First-principles data

[r2SCAN+SOC] TaMnPt2 (space group Pmmm): magnetocrystalline anisotropy constant = 1.10 MJ/m³, magnetic anisotropy ΔE = 0.43 meV per magnetic atom
[r2SCAN] MgRuPtSn (space group Pmmm): EFG tensor eigenvalue Vzz for Pt = 20.9 ×10²¹ V/m², electric field gradient asymmetry η at the platinum nucleus = 0.49
[r2SCAN with HSE06 band edges] AgZn2GaO4 (space group I-42m), interstitial hydrogen atom, in equilibrium with the phases into which the crystal would decompose: defect formation energy E^f for a mid-gap Fermi level = 0.51 eV
[r2SCAN] cobalt-iron-yttrium-phosphorus glass (43 at.% Co, 23 at.% Fe, 23 at.% Y and 11 at.% P) (remark: a learned potential made the glass; the density missed its lab check): mean coordination by solid-angle shells = 11.730, mean bond length by solid-angle shells = 2.761 Å
[r2SCAN] LiPd4HgP (space group P4/mmm): EFG tensor eigenvalue Vzz for Hg = -15.8 ×10²¹ V/m², electric field gradient asymmetry η at the mercury nucleus = 0.00, Hg quadrupolar coupling constant CQ (absolute value) = 148 MHz, Hg NQR frequency ν_NQR (highest line) = 73.8 MHz
[r2SCAN] IrF3 (space group Fd-3m), 193Ir Mössbauer spectrum: Ir Mössbauer ΔEQ = 0.51 mm/s, EFG tensor eigenvalue Vzz for Ir = 3.28 ×10²¹ V/m², electric field gradient asymmetry η at the iridium nucleus = 0.00
[r2SCAN with HSE06 band edges] Ca6HfO8 (space group Fm-3m), Ca on Hf's site, in the growth that favours it most (remark: further charges may be stable): formation energy at the VBM for charge state -1 = 4.71 eV, formation energy at the VBM for charge state -2 = 6.65 eV
[r2SCAN] Be2(BO3)F (space group R-3c), at 300 K: phonon frequency below which 50% of the heat is carried = 192 1/cm, phonon frequency below which 90% of the heat is carried = 549 1/cm
[r2SCAN+rVV10] Cs3KAu2Bi2 (space group Pm): Au quadrupolar coupling constant CQ (absolute value) = 610 MHz, Au NQR frequency ν_NQR (highest line) = 306 MHz
[r2SCAN+U] KCo(SeO4)2 (space group C2/m): Co–O nearest-neighbor distance = 1.96 Å
[r2SCAN] PuNF (space group R-3m): cohesive energy per atom = 5.61 eV per atom, ρ_calc = 10.87 g/cc
[r2SCAN+rVV10 with HSE06 band edges] Si(111) covered by Dy2O2Te(101) (remark: 4f levels left out; this method missed its lab check): valence band offset (Dy2O2Te relative to Si) = -0.12 eV